{"formula": "intermetallic Ta2NbCo9", "sg": "P4/mmm, tetragonal", "case": "-0.75% uniaxial strain along [110]", "xc": "DFT-PBE", "volume per atom [Å^3/atom]": 12.0}
{"formula": "Cd2SeTe", "sg": "R-3m, rhombohedral", "case": "+2.4% uniaxial strain along [0001]", "xc": "DFT-PBEsol", "volume per atom [Å^3/atom]": 24.9}
{"formula": "ThAu2Al2", "sg": "P4/nmm", "xc": "optB86b-vdW", "volume per atom [Å^3/atom]": 20.1}
{"formula": "GaIn3P2As2", "sg": "P-4m2, tetragonal", "xc": "rev-vdW-DF2", "volume per atom [Å^3/atom]": 26.1}
{"formula": "PtNiGeSi", "sg": "Pm", "xc": "DFT-PBEsol", "volume per atom [Å^3/atom]": 14.1}
{"formula": "Pd3CoGeSi3", "sg": "Pm, monoclinic", "case": "-1% biaxial strain in the (001) plane", "xc": "DFT-PBEsol", "volume per atom [Å^3/atom]": 13.9}
{"formula": "3C-GeC", "xc": "optB88-vdW", "volume per atom [Å^3/atom]": 12.5}
{"formula": "W3Mo5", "sg": "C2", "xc": "EAM (force field)", "volume per atom [Å^3/atom]": 15.8}